First-principles data

- zinc blende aluminum phosphide, B_P: DFT (r2SCAN) shortest B–Al separation, defect charge +1 2.14 angstrom, off-centre displacement of the B atom at charge +1 0.45 angstrom